Task: estimate the r2SCAN+rVV10 result for bis(ethylbenzene)molybdenum adsorbed on a full inhibitor layer of butanethiol (bound by BuSH → C4H9* + S* + ½ H2; 2.7 per nm²) on clean (110) surface of tungsten (1.48 nm² cell).
Answer: shortest H···H distance between the molecule and an inhibitor 1.99 Å, precursor Mo height above the top non-hydrogen atom of the undisturbed layer 1.8 Å and q_Bader of the adsorbed molecule 0.15 e

Q: What does r2SCAN+rVV10 give for bis(ethylcyclopentadienyl)ruthenium adsorbed on a full inhibitor layer of pivalic acid (bound by tBuCOOH → C5H9O2* + ½ H2; 3.9 per nm²), less one molecule per cell, on bare TiN(100) surface (1.78 nm² cell) (remark: its electronic state is in doubt)?
A: The shortest H···H distance between the molecule and an inhibitor is 2.17 Å, the precursor Ru height above the top non-hydrogen atom of the undisturbed layer is 3.0 Å and the q_Bader of the adsorbed molecule is 0.01 e.

Q: What does r2SCAN+rVV10 give for bis(ethylcyclopentadienyl)ruthenium adsorbed on a full inhibitor layer of butanethiol (bound by BuSH → C4H9S* + ½ H2; 5.7 per nm²), less one molecule per cell, on clean (0001) surface of ruthenium (1.57 nm² cell)?
A: The shortest H···H distance between the molecule and an inhibitor is 2.15 Å, the precursor Ru height above the top non-hydrogen atom of the undisturbed layer is 2.0 Å and the q_Bader of the adsorbed molecule is 0.01 e.